crystal; space group; functional; theoretical minimum vertical band gap [eV]
GaInS2Te; Imm2; r2SCAN; 2.220